{"compound": "wurtzite CdSe", "space_group": "P63mc", "system": "Br on Se's site", "method": "r2SCAN+rVV10", "QTAIM charge of the Br atom with the defect in the +1 charge state [e]": -0.58}
{"compound": "gaseous HfCl3(O2CH)", "system": "name: trichloro(formato)hafnium", "method": "binary-encounter-Bethe (BEB) theory on Hartree-Fock orbitals with an ωB97M-V threshold", "remark": "not checked against measurements; Hartree-Fock's electronic state may differ from DFT's", "total ionisation cross section σ_ion for 12 eV electrons [Å²]": 0.0491, "total ionisation cross section σ_ion for 15 eV electrons [Å²]": 1.24, "total ionisation cross section σ_ion for 20 eV electrons [Å²]": 4.88, "total ionisation cross section σ_ion for 30 eV electrons [Å²]": 10.1, "total ionisation cross section σ_ion for 50 eV electrons [Å²]": 14.7, "total ionisation cross section σ_ion for 70 eV electrons [Å²]": 16.0}